At the DFT (r2SCAN) level, InGa3Sn2 (Cmmm) shows an interband ε2 (0.5 eV) of 191, an interband ε2 (0.75 eV) of 80, an interband ε2 (1 eV) of 48, an interband ε2 (1.25 eV) of 40, an interband ε2 (1.5 eV) of 30 and an interband ε2 (2 eV) of 20.

At the DFT (r2SCAN) level, SnSc6As3P2 (C2/m) shows an interband ε2 (0.5 eV) of 20, an interband ε2 (0.75 eV) of 16, an interband ε2 (1 eV) of 14, an interband ε2 (1.25 eV) of 15, an interband ε2 (1.5 eV) of 14 and an interband ε2 (2 eV) of 13.

According to DFT (r2SCAN), ZnAg4Ca (Pmma) has an interband ε2 (0.5 eV) of 99, an interband ε2 (0.75 eV) of 72, an interband ε2 (1 eV) of 52, an interband ε2 (1.25 eV) of 29, an interband ε2 (1.5 eV) of 18 and an interband ε2 (2 eV) of 8.3.

According to DFT (r2SCAN), AlPtSc2 (Pmm2) has an interband ε2 (3 eV) of 12 and an interband ε2 (5 eV) of 10.

At the DFT (r2SCAN) level, Ga16Pd3Sc4 (P4/mmm) shows an interband ε2 (3 eV) of 18 and an interband ε2 (5 eV) of 8.8.

At the r2SCAN+rVV10 level, Y6Si2BiTe3 (C2/m) shows an interband ε2 (3 eV) of 9.1 and an interband ε2 (5 eV) of 10.

At the DFT (r2SCAN) level, Ti2Nb4Ge5 (Ibam) shows an interband ε2 (3 eV) of 17 and an interband ε2 (5 eV) of 13.

According to DFT (r2SCAN), Mo2La2Si2C (C2/m) has an interband ε2 (0.5 eV) of 34, an interband ε2 (0.75 eV) of 31, an interband ε2 (1 eV) of 30, an interband ε2 (1.25 eV) of 25, an interband ε2 (1.5 eV) of 24 and an interband ε2 (2 eV) of 20.